Computed values

According to DFT (r2SCAN), L10 VRh has a lowest zone-centre optic mode frequency (negative when imaginary) of 176.8 cm^-1. At the N12 level, monoclinic Sr2Ag2Se3 [C2/m, No. 12] shows a calculated bandgap energy of 0.86 eV. At the DFT (PBEsol) level, tetragonal TiAlCu2 [P4/nmm, No. 129] (with the lattice vectors of TiNiCu2) shows a calculated bandgap energy of 0.00 eV. At the PET-OMAD-S+D3(BJ) (machine-learned potential) level, trigonal MgCd7SSe7 [P3m1, No. 156] (-0.5% (0001) biaxial strain) (remark: without LO-TO splitting) shows a highest-frequency Γ mode without LO–TO splitting of 310 cm^-1. According to LMBJ, CaCd2Ga2N4 [Cm] has a conduction-band effective mass of 0.23 m_e. According to hybrid DFT (HSE06), cubic CaLaCuGa [F-43m, No. 216] has a V/N of 25.1 A^3/atom. At the BEEF-vdW level, orthorhombic Ag2CuSn [Pmmm, No. 47] shows a V/N of 18.5 A^3/atom. According to SevenNet-l3i5 (machine-learned potential), tetragonal SrZrO2Te [P4mm, No. 99] has a V/N of 22.2 A^3/atom.